DFT results

crystal & symmetry & system & method & remark & result \\
\hline
beta-gallia & C2/m & complex of gallium-site zinc and oxygen-site sulfur (ZnGa–SO), charge +3, on the Ga site with 6 O at 1.94 to 2.08 Å and the O site with 4 Ga at 1.87 to 2.07 Å, atom: S with 2 O at 1.59 Å, 1 Zn at 2.31 Å and 1 Ga at 2.45 Å, part of the defect & r2SCAN & - & ground-state q$_{Bader}$(S) 1.25 e \\
hexagonal gallium(III) nitride & - & complex of nitrogen-site sulfur and gallium-site calcium (SN–CaGa), charge 0, atom: S with 3 Ga at 2.23 Å and 1 Ca at 2.53 Å, part of the defect & r2SCAN & - & ground-state q$_{Bader}$(S) -1.07 e \\
4H-silicon carbide & - & complex of silicon-site scandium and carbon-site sulfur (ScSi–SC), 4H polytype, charge +1, on the C site with 4 Si at 1.89 Å and the Si site with 4 C at 1.88 to 1.89 Å, atom: S with 3 Si at 2.17 Å and 1 Sc at 2.46 Å, part of the defect & r2SCAN & - & ground-state q$_{Bader}$(S) -1.52 e \\
monoclinic hafnium dioxide & - & complex of oxygen-site sulfur and oxygen-site sulfur (SO–SO), charge 0, on the O site with 3 Hf at 2.04 to 2.14 Å, atom: S with 5 Hf at 2.39 to 3.25 Å, 7 O at 2.72 to 3.02 Å and 1 S at 2.92 Å, part of the defect & r2SCAN & - & ground-state q$_{Bader}$(S) -1.12 e \\
2H-molybdenum(IV) sulfide & - & complex of molybdenum-site rhenium and sulfur-site carbon (ReMo–CS), 2H stacking, cell parameters taken from experiment, defect charge +1 & r2SCAN & - & QTAIM charge of a single S atom 2.3 Å away from the defect centre -0.51 e; avg. Bader charge (2 Mo sites, 2.4 Å from defect center) 1.34 e; avg. Bader charge (2 S sites, 2.6 Å from defect center) -0.56 e; avg. Bader charge (2 S sites, 3.1 Å from defect center) -0.57 e; avg. Bader charge (2 Mo sites, 3.3 Å from defect center) 1.28 e; QTAIM charge of a single S atom 3.5 Å away from the defect centre -0.62 e \\
RuO$_{2}$ (ruthenium oxide) & P4$_{2}$/mnm & interstitial sulfur (S$_{i}$), most stable site, S next to 3 O, host Ru displaced off the lattice sites & r2SCAN & run without spin, though r2SCAN would give the crystal moments & S Bader charge 2.72 e; V$_{Bader}$(S) 6.0 Å³ \\
zinc blende gallium(III) phosphide & F$\bar{4}$3m & complex of interstitial hydrogen and phosphorus-site sulfur (H$_{i}$–S$_{P}$), charge 0, atom: S with 3 Ga at 2.37 Å, part of the defect & r2SCAN & - & ground-state q$_{Bader}$(S) -0.86 e \\
wurtzite aluminum nitride & - & complex of nitrogen-site sulfur and aluminum-site boron (SN–BAl), charge +1, atom: S with 1 B at 2.06 Å and 3 Al at 2.23 to 2.26 Å, part of the defect & r2SCAN & - & ground-state q$_{Bader}$(S) -1.57 e \\